AlGa2Ge2PtSc3 [Amm2] was studied in r2SCAN, where its 3d orbital population per Sc atom (occupied states) equals 1.9, its occupied Sc 3d band center relative to the Fermi level equals -2.50 eV, its 5d orbital population per Pt atom (occupied states) equals 8.9, its occupied Pt 5d band center relative to the Fermi level equals -4.74 eV, its 4s orbital population per Ga atom (occupied states) equals 1.1 and its occupied Ga 4s band center relative to the Fermi level equals -7.74 eV.
Within r2SCAN, CCrGaNb [P-6m2] is found to have a 4p orbital population per Ga atom (occupied states) of 2.1, an occupied Ga 4p band center relative to the Fermi level of -3.20 eV, a 2p orbital population per C atom (occupied states) of 3.2 and an occupied C 2p band center relative to the Fermi level of -4.61 eV.
Ba3NaO6Pd [R-3c] was studied in r2SCAN, where its 5p orbital population per Ba atom (occupied states) equals 5.8, its occupied Ba 5p band center relative to the Fermi level equals -10.72 eV, its 4d orbital population per Pd atom (occupied states) equals 7.8, its occupied Pd 4d band center relative to the Fermi level equals -4.03 eV, its 2p orbital population per O atom (occupied states) equals 5.2 and its occupied O 2p band center relative to the Fermi level equals -1.63 eV.
C2Nb4SSb [P-6m2] was studied in r2SCAN, where its 4d orbital population per Nb atom (occupied states) equals 4.1, its occupied Nb 4d band center relative to the Fermi level equals -3.75 eV, its 2p orbital population per C atom (occupied states) equals 3.2, its occupied C 2p band center relative to the Fermi level equals -4.78 eV, its 5s orbital population per Sb atom (occupied states) equals 1.5 and its occupied Sb 5s band center relative to the Fermi level equals -10.25 eV.
CuPt12Sn3 [P4/mmm] was studied in r2SCAN, where its 5d orbital population per Pt atom (occupied states) equals 9.0, its occupied Pt 5d band center relative to the Fermi level equals -3.34 eV, its 3d orbital population per Cu atom (occupied states) equals 9.8, its occupied Cu 3d band center relative to the Fermi level equals -1.92 eV, its 5s orbital population per Sn atom (occupied states) equals 1.4 and its occupied Sn 5s band center relative to the Fermi level equals -8.08 eV.
Within r²SCAN+U, CaLaMnNbO6 [Pc] is found to have a 5d orbital population per La atom (occupied states) of 1.2, a normalized first moment of the occupied La 5d projected density of states about the VBM of -3.78 eV, a 4f orbital population per La atom (occupied states) of 0.2, a normalized first moment of the occupied La 4f projected density of states about the VBM of -2.77 eV, a 3d orbital population per Mn atom (occupied states) of 5.2 and a normalized first moment of the occupied Mn 3d projected density of states about the VBM of -2.40 eV.
Within r2SCAN, Ca2Ga5Ir3 [Ibam] is found to have a 5d orbital population per Ir atom (occupied states) of 8.2, an occupied Ir 5d band center relative to the Fermi level of -2.61 eV, a 4s orbital population per Ga atom (occupied states) of 1.2, an occupied Ga 4s band center relative to the Fermi level of -6.57 eV, a 4p orbital population per Ga atom (occupied states) of 2.3 and an occupied Ga 4p band center relative to the Fermi level of -3.28 eV.
Within r²SCAN+U, Ca3Fe2Ga2O10 [Pc] is found to have a 2p orbital population per O atom (occupied states) of 5.1 and a normalized first moment of the occupied O 2p projected density of states about the VBM of -2.27 eV.